First-principles data

LDA gives GeSe (space group I4/mmm) (at 2 GPa) an electronic DOS in a window of about ±0.2 eV centered on the Fermi energy of 0.210 states/eV per atom and an average Fermi velocity of 7.258 10⁵ m/s.
PBEsol+D3(BJ) predicts that BiSeBr (space group P2$_{1}$/m) has a calculated VBM–CBM gap of 1.14 eV. Measurements on BiSeBr (Pnma) find an optical gap of 1.54 eV (light polarised E perpendicular to c).